Computed values

formula; space group; case; experiment; theory; remark; result
fcc Ru; -; (110)-oriented surface, t_film = 4.0 Å; Ru (hexagonal close packed, P63/mmc): work function 4.71 eV; AM05; -; work function 3.98 eV
Ba4SbI5; C2/m; (100) surface, 10.1 Å film; -; PET-MAD-S 1.6 (machine-learned potential); doubtful; surface energy σ 0.13 J/m²
Cu2Ge3O8; No. 12; -; -; r2SCAN meta-GGA; not the ground state; electron band mass 3.82 mₑ
Co4Pt5Ni4; No. 2; substitutional ruthenium on the cobalt site, site fraction 1/8; -; SOGGA11; -; "density of states N(E) averaged over approximately EF ± 0.4 eV 1.340 states/eV per atom; spin polarization around the Fermi energy -41.63 %; cell spin magnetic moment 21.14 Bohr magnetons; largest on-site spin moment 1.876 Bohr magnetons"
In3GaAs2Sb2; No. 38; -; -; r2SCAN meta-GGA; -; Debye temperature derived from elastic moduli 233.8 K
ordered In0.2Al0.8P; No. 82; (100)-oriented surface, t_film = 17.5 Å; -; DFT (PBEsol); -; valence band maximum below the vacuum level 5.10 eV
Pt5AlSi; No. 123; neutral vacancy on the silicon sublattice, supercell of 28 atoms; -; r2SCAN meta-GGA; -; "average outward breathing displacement of the defect's nearest neighbours -0.054 angstrom; largest displacement of a host atom 0.056 angstrom"
Pd3Au3Ag; No. 176; -; -; DFT (PBEsol); without LO-TO splitting; highest phonon wavenumber at q = 0 (without LO–TO splitting) 191 cm-1